Calculated properties

triclinic Fe4GeO8 (P-1) / PBE+U / largest spin moment on one atom: 4.290 μB
cubic IrInP (F-43m), on the lattice of IrInAs / DFT-PBE / density of states within about 0.2 eV of the Fermi level: 0.571 states/eV per atom / mean Fermi velocity: 5.392 10⁵ m/s